DFT results

[DFT (PBEsol)] spinel CdS4Y2 (remark: doubtful): ε(0) = 14